Computed values

Compound	Space group	System	Method	Remark	Formation energy from the elements [eV/atom]
tetragonal AlAgCo2	P4/mmm, tetragonal	-	RPA@PBEsol	doubtful: it includes the strain energy of another functional's geometry	0.1
orthorhombic AgCuNb10	Cmmm, orthorhombic	2/2 SL	PBEsol	-	0.1
BeHgSiGeAs4	I-4	1 + 1 superlattice	HSE06	-	-0.1
Co2PdNi3	P3m1	-	PET-OMat-S (machine-learned potential)	-	0.1